Computed values

We ran DFT-PBEsol on MgPt4Sn7 (space group I-42m) and found that its V/N is 21.9 Å³/atom. When CaNi4O8 (space group P63/mmc) is calculated with r2SCAN+U+rVV10, the formation energy per atom is -1.24 eV per atom. When the (0 0 1) face of YSi (space group I41/amd) is calculated with r2SCAN+rVV10, the electron work function is 2.52 eV. When Hf3TiO2N4 (space group Ibca) is calculated with DFT (r2SCAN), the V/N is 12.1 Å³/atom. When Nb6AsSe2 (space group Pnnm) is calculated with DFT (r2SCAN), the ρ_calc is 8.41 g/cm3, the energy relative to the most stable decomposition products is 97 meV/atom, the cohesive energy Ec is 5.69 eV per atom and the DOS at the Fermi level is 0.57 per eV per atom. When H at an interstitial site (H_i) in Li2Ca2MgSn2Te6 (space group R3m) is calculated with r2SCAN, against HSE06's band edges, the defect donor level below the conduction band edge is 0.85 eV, the deepest defect transition level, from the nearer of the VBM and CBM is 0.41 eV, the acceptor energy level EA measured from the top of the valence band is 0.41 eV and the formation energy of H_i⁺ at the VBM is 1.27 eV. We ran rev-vdW-DF2 on Cu2SeBr (space group R3m) and found that its ρ_calc is 5.44 g/cm3, its energy relative to the most stable decomposition products is 17 meV/atom and its DOS at the Fermi level is 0.54 per eV per atom. Experiment gives UO3 (Pm-3m) a density of 6.67 g/cm³ (δ, X-ray). When delta-UO3 is calculated with DFT (r2SCAN), the ρ_calc is 6.69 g/cm3, the energy relative to the most stable decomposition products is 15 meV/atom and the cohesive energy Ec is 6.72 eV per atom. We ran DFT (r2SCAN) on Li4CuGaSe4 (space group P21/m) and found that its formation energy per atom is -1.05 eV per atom. We ran DFT (r2SCAN) on the (2-1-13) surface of Ca2Hf7O16 (space group R-3) and found that its surface energy σ is 1.02 J m⁻². When NbWTe4 (space group Pmn21) is calculated with r2SCAN+rVV10, the V/N is 26.1 Å³/atom. When GdSc23SbTe11S24 (space group Pm) is calculated with r2SCAN+rVV10, the ρ_calc is 3.85 g/cm3 and the cohesive energy Ec is 5.33 eV per atom.